Calculations on MgPdF6 [P-1, No. 2] with r2SCAN+rVV10 yield a net magnetic moment of 0.00 μB per atom.
With DFT-r2SCAN, we obtain for Cs2Co2O5 [Cccm] a volume of 20.4 Å³ per atom.
With BEEF-vdW, we obtain for Be10Al2C5N2 [R3m, No. 160] (compare: mixture) a formation energy in BEEF-vdW of -0.417 eV per atom, a spread of the formation energy over BEEF-vdW's ensemble of 0.214 eV per atom, a spread of the energy above the mixture of its competing phases of 9 meV per atom and a share of the ensemble in which it lies below the mixture of its competing phases of 0.0 %.
With DFT-r2SCAN, we obtain for Tl3LuI6 [C2, No. 5] a formation energy of -1.07 eV per atom.